transition-state theory on r2SCAN+rVV10 predicts that the reaction O-MoCl4* + iPrOH → O-MoCl3(OiPr)* + HCl (co-reactant's ligand exchange; following O-H* + MoCl5 → O-MoCl4* + HCl; the grafted Mo is bonded to one O of the surface) on low-cristobalite SiO2(101) with 4.9 single silanol groups per square nanometre (cell cross-section 1.63 nm² parallel to the surface) (remark: this method missed its lab check on barriers; the products lie above the transition state) has a log10 of the rate constant of crossing the barrier in s⁻¹ (from the adsorbed state, 100 °C) of 3.2, a log10 of the rate constant of crossing the barrier in s⁻¹ (from the adsorbed state, 200 °C) of 5.1, a log10 of the rate constant of crossing the barrier in s⁻¹ (from the adsorbed state, 300 °C) of 6.4 and a log10 of the rate constant of crossing the barrier in s⁻¹ (from the adsorbed state, 400 °C) of 7.3. transition-state theory on rev-vdW-DF2//r2SCAN+rVV10 predicts that the reaction NH3(g) → NH2* + H* (dissociative adsorption; NH2 goes to the Si atom and H to the Ge atom) at neighbouring atoms of two dimers in one row (bare Si and bare Ge) on clean Si(001)-2×1 (2.36 nm² cell) (remark: r2SCAN+rVV10 missed its lab check on barriers; a state with two lone dangling bonds may have a lower, spin-polarized form; the adsorbed state is at another site) has a log10 of the rate constant of crossing the barrier in s⁻¹ (from the adsorbed state, 400 °C) of 5.5, a log10 of the rate constant of crossing the barrier in s⁻¹ (from the adsorbed state, 600 °C) of 7.1, a log10 of the rate constant of crossing the barrier in s⁻¹ (from the adsorbed state, 800 °C) of 8.1 and a log10 of the rate constant of crossing the barrier in s⁻¹ (from the adsorbed state, 1000 °C) of 8.8. transition-state theory on RPBE//r2SCAN+rVV10 gives the etch step (*Si)2(*SiH)Si(NH2) + HF(g) + H2O(g) → (*Si)(*SiH)SiF(NH2) + *SiH + H2O(g) (HF breaking the Si-Si back bond, with H2O as the proton's relay) on slab of Si(100)-(2×1) with one NH2 and one H bonded to every dimer, NH2 lining one side of the row and H the other (computational cell spanning 1.18 nm² in the surface plane) (remark: r2SCAN+rVV10 missed its lab check on barriers) a log10 of the rate constant of crossing the barrier in s⁻¹ (from the adsorbed state, 25 °C) of -22.9, a log10 of the rate constant of crossing the barrier in s⁻¹ (from the adsorbed state, 250 °C) of -7.9 and a log10 of the rate constant of crossing the barrier in s⁻¹ (from the adsorbed state, 600 °C) of 0.1.